* Al<sub>2</sub>B<sub>2</sub>P<sub>3</sub>Sb (space group R3m, rhombohedral): r2SCAN+SOC m<sub>e</sub>* 0.36 m0
* Ag<sub>3</sub>TaSe<sub>4</sub> (space group P-43m, cubic): r²SCAN (remark: doubtful) m<sub>e</sub>* 0.56 m0